Simulation summary

When Cu4MgO3 (space group No. 25) is calculated with r2SCAN, the formation energy is -1.08 eV/atom.